Calculated properties

1. ureyite (NaCrSi2O6): LAK formation energy from the elements -2.81 eV per atom
2. LiSn2As2 (space group R-3m): r2SCAN meta-GGA formation energy from the elements -0.29 eV per atom
3. cerussite (lead carbonate) (space group Pnma): DFT (PBE) formation energy from the elements -1.39 eV per atom [observed: formation enthalpy -700 kJ/mol (cerussite, 298 K)]
4. FeSi-type osmium monosilicide (space group P213): BEEF-vdW formation energy from the elements -0.34 eV per atom [observed: formation enthalpy -65.2 kJ/mol, or -0.338 eV/atom (298 K)]